Computed values

When an N atom (bonded to H and 2 Si, and to Si of the surface) of intact adsorbed SiMe3(NHSiMe3) on clean Si$_{0.5}$Ge$_{0.5}$(100)-p(2×2) with buckled dimers (adsorbed at an areal density of 0.82/nm²) is calculated with r2SCAN+rVV10 (remark: one random arrangement of the alloy), the d(N–H) is 1.03 Å, the d(N–Si) is 1.86 Å, the nitrogen–silicon bond distance to the surface is 2.00 Å and the height along the surface normal, measured from the adsorbate-free slab's topmost heavy atom is 1.5 Å.